{"compound": "monoclinic Ag3PtF7", "space_group": "Cm", "system": "V_F^0 (site 2 of 5), periodic cell with 33 atoms", "method": "DFT-HSE06", "remark": "doubtful", "calculated width of the largest electronic gap close to EF [eV]": 1.435}
{"compound": "tetragonal Cs2TaSI5", "space_group": "I4mm", "system": "Br_S, 1 out of 4", "method": "GW (G₀W₀@r²SCAN)", "calculated width of the largest electronic gap close to EF [eV]": 1.325, "calculated energy gap between occupied and unoccupied states [eV]": 1.188}